Calculated properties

According to BEEF-vdW, Ru₃CuPtNi₇ intermetallic (Pmmm) has a heat of formation of 0.16 eV atom⁻¹.
At the mBEEF level, the manganese vanadium platinum carbide Mn₄VPtC₂ (Immm) (remark: doubtful: it includes the strain energy of another functional's geometry) shows a heat of formation of 0.02 eV atom⁻¹.
According to HSE, CrMn₂Pt intermetallic (Fm3̄m) (remark: doubtful: it includes the strain energy of another functional's geometry) has a heat of formation of -0.18 eV atom⁻¹.
At the r²SCAN level, the lead zinc sulfide Pb₃Zn₂S₅ (I4̄m2) shows a heat of formation of -0.56 eV atom⁻¹.
At the r²SCAN level, Zr₂NiAu intermetallic (Pmc2₁) shows a heat of formation of -0.49 eV atom⁻¹.
At the LDA+SOC level, PbCd₂SSe₂ (Imm2) (remark: doubtful: it includes the strain energy of another functional's geometry) shows a heat of formation of -0.40 eV atom⁻¹.
At the MACE-MPA-0 (machine-learned potential) level, La₆BiSbO₆ (Cm) shows a heat of formation of -2.94 eV atom⁻¹.
According to r²SCAN, Sr₄Au₄AsPBi₂ (P3m1) has a heat of formation of -0.89 eV atom⁻¹.
At the MACE-MPA-0 (machine-learned potential) level, Hf2Pt3Ni3 (Pmmm) shows a heat of formation of -0.84 eV atom⁻¹.
According to r²SCAN+rVV10, Cu₇Ag intermetallic (Fm3̄m) has a heat of formation of 0.07 eV atom⁻¹.
At the r²SCAN level, the scandium iridium silicide ScIrSi₃ (I4mm) shows a heat of formation of -0.66 eV atom⁻¹.
At the LAK level, HfZr₃Si₂Ge₂ (Pm) (remark: doubtful: it includes the strain energy of another functional's geometry) shows a heat of formation of -0.80 eV atom⁻¹.
According to GGA-PBEsol, W2ZnC (R-3m) has a heat of formation of 0.16 eV atom⁻¹.
At the GGA-PBEsol level, PdSi₃P₄ (I4̄2m) shows a heat of formation of -0.24 eV atom⁻¹.
At the HSE level, HfMoS3Te (P3m1) (remark: doubtful: it includes the strain energy of another functional's geometry) shows a heat of formation of -0.81 eV atom⁻¹.
At the rev-vdW-DF2 level, AuLi2S2 (I4/mmm) shows a heat of formation of -0.79 eV atom⁻¹.
When LiUO3 (R3c) is measured, the formation enthalpy is -1522.3 kJ/mol, or -3.1555 eV/atom (298.15 K). According to HSE, the lithium uranium oxide LiUO₃ (R3̄c) has a heat of formation of -3.27 eV atom⁻¹.
At the SevenNet-0 (machine-learned potential) level, Fe₄PtNi₃ intermetallic (C2/m) shows a heat of formation of -0.07 eV atom⁻¹.
According to SevenNet-0+D3(BJ) (machine-learned potential), CaZn3O4 (Cm) has a heat of formation of -1.80 eV atom⁻¹.
At the PET-OMAD-S (machine-learned potential) level, Zn₈S₅Se₂Te (P3m1) shows a heat of formation of -0.70 eV atom⁻¹.
According to r²SCAN, Pd₂Co₃In₃ intermetallic (P6̄2m) has a heat of formation of -0.01 eV atom⁻¹.
According to r²SCAN, the lithium tantalum oxide Li₇TaO₆ (R3) has a heat of formation of -2.43 eV atom⁻¹.
According to RPA@r²SCAN, cubic GeTiO₃ has a heat of formation of -2.05 eV atom⁻¹.
At the r²SCAN level, In₄B₃P₇ (Imm2) shows a heat of formation of -0.11 eV atom⁻¹.